DFT results

* clean (100) facet of the cubic polymorph of TaN (distorted structure), surface Ta atom (bonded to 5 N, and to N of the adsorbate; 0.6 Å below the adsorbate-free surface's top heavy atom) beside intact adsorbed HNMe2, θ = 0.65 nm⁻²: PBEsol ΔSCF on r2SCAN+rVV10 geometries (remark: its lab check passed, but had no case like this; the thin slab distorts; the surface is metastable, as it has a lower form; the slab is probably too thin, so it may be 0.4 eV off; its calibration, in a metal, may not carry over) Ta 4f7/2 core-level binding energy relative to EF (calibrated against one experimental peak) 23.74 eV